Simulation summary

formula, space group, system, functional, remark, result
o-HfO2, "Pca2_1, orthorhombic", "N-on-O substitution complexed with an Al-on-Hf substitution (NO–AlHf), charge +3, spin 1/2, on the O site with 3 Hf at a mean 2.10 Å, about C1 symmetry, nucleus: Hf with 7 O at 2.09 to 2.25 Å, 3.17 Å from the atom with the most spin", DFT-HSE06, the electron may be partly the host's own, Voronoi spin population of the atom 0.004 electrons; p-projected spin magnetization within the atom's PAW sphere 0.001 electrons; atomic d spin population ρd (PAW sphere) 0.004 electrons
4H-SiC, P63mc, "Cl on C's site next to P on Si's site, 4H polytype, charge -1, spin 1/2, on the hexagonal site of C and the quasi-cubic site of Si, about C1 symmetry, nucleus: P with 3 C at 1.80 to 1.81 Å and 3 Si at 2.47 to 2.48 Å, part of the defect, 4.19 Å from the atom with the most spin", PBEsol on HSE06 geometries, -, Voronoi spin population of the atom 0.007 electrons
C-type Y2O3, -, "Y vacancy complexed with a N-on-O substitution (VY–NO), charge -3, spin 1/2, on the Y site with 6 O at a mean 2.28 Å, about C1 symmetry, nucleus: Y with 1 N at 2.23 Å and 5 O at 2.23 to 2.43 Å, 2.23 Å from the atom with the most spin", r2SCAN on HSE06 geometries, -, Voronoi spin population of the atom -0.001 electrons
rutile GeO2, P42/mnm, "Os on Ge's site, charge +1, spin 3/2, about D2h symmetry, nucleus: Os with 6 O at 1.93 to 1.94 Å, part of the defect and with the most spin", PBEsol on HSE06 geometries, the ground state is unsure; not a gapped ground state in this method, Voronoi spin population of the atom 1.835 electrons
HfSiO4, I41/amd, "Mn on Hf's site, charge -1, spin 2, about C2v symmetry, nucleus: Mn with 6 O at 1.97 to 2.22 Å, part of the defect and with the most spin", PBEsol on HSE06 geometries, -, Voronoi spin population of the atom 3.691 electrons
Ge, -, "substitutional C complexed with substitutional Bi (CGe–BiGe), at the measured lattice, charge 0, spin 1/2, about C3v symmetry, nucleus: Ge with 3 Ge at 2.43 Å and 1 Bi at 2.72 Å, 4.47 Å from the atom with the most spin, mean of 3 alike", DD-PBE0 on HSE06 geometries, -, Voronoi spin population of the atom 0.071 electrons
Si, -, "Cu interstitial complexed with substitutional Sn (Cu_i–Sn_Si), charge 0, spin 1/2, about C2v symmetry, nucleus: Sn with 4 Si at 2.53 to 2.59 Å and 1 Cu at 2.77 Å, part of the defect, 2.77 Å from the atom with the most spin", PBEsol on HSE06 geometries, probably depends on the cell's size, Voronoi spin population of the atom 0.009 electrons
C, Fd-3m, "N on C's site next to Sn on C's site, charge 0, spin 1/2, about Cs symmetry, nucleus: C with 4 C at 1.53 to 1.55 Å, 2.35 Å from the atom with the most spin", r2SCAN on HSE06 geometries, -, Voronoi spin population of the atom 0.013 electrons